Calculated properties

amorphous SiO2 surface model (OH coverage = 4.1 nm⁻²), band of the symmetric C-H stretch of CH2 bonded to C and Si (one mode per cell) at the reacting site after the step O-H* + O-Si(nPr)Cl2* → (O)2Si(nPr)Cl* + HCl (earlier: Si(nPr)Cl3 binds at O-H and loses Cl as HCl), 1.5 nm² cell | PBEsol (remark: not checked against measurements; one small patch, and a learned potential made the glass; the product may have lower forms) | infrared intensity per cell for polarization perpendicular to the surface: 0.0 km/mol